CsPdTe [C2/m] / AM05 / electronic DOS in a window of about ±0.4 eV centered on the Fermi energy 0.488 states/eV per atom
TaVMo6 [P4/mmm], Hf substituting for Ta, 1 in 4 / optB88-vdW (remark: doubtful: it includes the strain energy of another functional's geometry) / substitution energy 0.1 eV
NiPt, (001) film, about 8 Å thick, with Fe for the outermost Ni / GAM / net magnetic moment μ 1.2 μB per atom
W4MoSi10 [Immm] / r2SCAN / electronic DOS in a window of about ±0.4 eV centered on the Fermi energy 0.097 states/eV per atom